First-principles data

Crystal & System & Method & Remark & Result \\
\hline
α-cristobalite SiO2(101) with 4.9 single silanols per nm² & C atom (in C8H17N2Ni; bonded to 2 N and C) of the adsorbed product of the step O-H* + Ni(iPr-amd)2 → O-Ni(iPr-amd)* + HiPr-amd (iPr-amd = N,N'-diisopropylacetamidinato), coverage 0.61 per nm² & r2SCAN ΔSCF on r2SCAN+rVV10 geometries & not checked against measurements; the product may have lower forms; less sure, as electrons probably drifted into a level that the hole pulls down & C 1s binding energy shift relative to C bonded to 4 H in gas-phase CH4 1.58 eV; final-state component ΔE_final of the C 1s shift from C bonded to 4 H in CH4 gas -2.15 eV \\
CdTe:Sb (F-43m, N_Sb = 4.5×10²⁰ cm⁻³, 3.12% of Te sites) & periodic array of neutral dopants, at the undoped r2SCAN+rVV10 lattice, no spin-orbit coupling & LAK on r2SCAN geometries & not checked against measurements & Ω_cell × rms hole–dopant matrix element Mkk′ for k and k′ 0.48 Å⁻¹ apart at 0.18 eV from the band edge 150 eV Å³ \\
the reaction AlH(CH3)2* → AlH(CH3)* + CH3* on Al/Rh-terminated RhAl(110) precovered with 15.8 Al per nm² & 1.01 nm² cell & harmonic transition-state theory on rev-vdW-DF2 & this method missed its lab check on clean surfaces' barriers; the surface itself rearranges; an adsorbed state may be short-lived & log10 of the reverse reaction rate per site in s⁻¹ at unit coverages and 300 °C 10.4 \\
clean GaN(10-10) surface & reaction GaCl3(g) → GaCl2* + Cl* (dissociative adsorption; GaCl2 goes to the Ga atom and Cl to the N atom) at two top atoms that face each other across a trough (bare Ga and bare N), 1.32 nm² cell & RPBE//r2SCAN+rVV10 & not checked against measurements & E_ads of the unreacted molecule (negative = bound) -1.78 eV \\
hafnon (HfSiO4) & O-site N (NO) & DD-RSH-CAM & - & minimum N–O interatomic distance in charge state +5 1.16 Å; displacement of N from the lattice site in charge state +5 1.70 Å; minimum N–O interatomic distance in charge state +4 1.13 Å; displacement of N from the lattice site in charge state +4 1.31 Å; minimum N–Si interatomic distance in charge state 0 1.71 Å; displacement of N from the lattice site in charge state 0 0.01 Å \\
shorted metal-ferroelectric-metal structure of Pca2_1 HfO2(111) with Co(0001) as top and bottom electrodes & 6 cation planes thick, hcp Co strained to fit the film, abrupt single-domain model, polarization counted from cubic fluorite & PBEsol with a finer k-mesh on r2SCAN+rVV10 geometries & the same calculation in HSE06 missed its lab check; an electrode reconstructed & φBn at the interface where P points from the electrode into the film 1.70 eV; Φn (P pointing toward the interface) 1.80 eV; hole Schottky barrier height with polarization pointing away from the interface 2.67 eV; hole barrier Φh at the interface with positive bound polarization charge 2.57 eV \\
monoclinic HfO2 & Sn-Mg pair (SnHf–MgHf), in its lowest form at each charge & HSE & not checked against measurements & ΔE^f (q = 0, hydrostatic, ΔV/V0 = -1.5%) -8 meV; ΔE^f (q = 0, hydrostatic, ΔV/V0 = +1.5%) 24 meV; formation enthalpy change of the defect in charge state 0 with -2% equibiaxial strain in the (001) plane -130 meV; formation enthalpy change of the defect in charge state 0 with +2% equibiaxial strain in the (001) plane 30 meV; ΔE^f (q = 0, σ ∥ [100], ε = -1%) 15 meV; ΔE^f (q = 0, σ ∥ [100], ε = +1%) -12 meV \\
aqueous reaction Si(NH2)3-NHSiH3 + HF + H3PO4 (Si–N cleavage, silicon nitride cluster model) & 3 further explicit waters, etchant at 1 mol/L, its parts already together, associative path & ωB97M-V/SMD//B3LYP-D4 & this method missed its lab check & ΔEel of TS3 relative to the separated reactants, Si-O formation and a single H transfer -143.9 kJ/mol; relative electronic energy of intermediate 3 (adduct, separated reactants as zero) -225.0 kJ/mol \\
non-crystalline GeSe2 & reaction Ge-Se + HCl → Ge-Cl + H-Se of one molecule with one Ge-Se bond, at one 2.36 Å bond picked as typical, with the attacked Ge bonded to 4 Se, and the leaving Se to 2 Ge at an angle of 102° to the bond & PBE0-D3(BJ) on r2SCAN+rVV10 geometries & the same calculation in r2SCAN+rVV10 missed its lab check on reaction energies; a learned potential made the glass & E(product) − E(empty glass) − E(free molecule) 0.27 eV \\
Si & Te-Ga pair (TeSi–GaSi), charge 0, spin 1/2, about C3v symmetry, nucleus: Si with 4 Si at 2.35 to 2.36 Å, 3.65 Å from the atom with the most spin, mean of 6 alike & DD-PBE0 on HSE06 geometries & the cell is far too small for this state; sensitive to the k-mesh & net unpaired spin inside the atomic Voronoi polyhedron 0.011 electrons \\
aqueous conversion of [Sn(NO3)(OH)(H2O)] (roughly pyramidal, with the ion at the apex, singlet, ligand bound by 2 O) to [Sn(NO3)(OH)(H2O)2] (seesaw, singlet, ligand bound by 1 O) & balanced by liquid water; ligand, in any protonation state: nitrate & r2SCAN-D4/SMD//B3LYP-D4 with no outer waters & not checked against measurements & standard ΔG at 25 °C 4.9 kJ/mol \\
1,5-cyclooctadiene (cod) adlayer on Ir(100) & 1.86 nm² cell, cod: 1,5-cyclooctadiene & optB88-vdW//rev-vdW-DF2 & not checked against measurements & mean energy of adsorption per adsorbed species at 0.5 nm⁻² (more negative = stronger binding, zero = unbound) -2.76 eV; mean energy of adsorption per adsorbed species at 1.1 nm⁻² (more negative = stronger binding, zero = unbound) -2.72 eV; mean energy of adsorption per adsorbed species at 1.6 nm⁻² (more negative = stronger binding, zero = unbound) -2.56 eV; mean energy of adsorption per adsorbed species at 2.7 nm⁻² (more negative = stronger binding, zero = unbound) -2.23 eV; mean energy of adsorption per adsorbed species at 3.2 nm⁻² (more negative = stronger binding, zero = unbound) -2.02 eV \\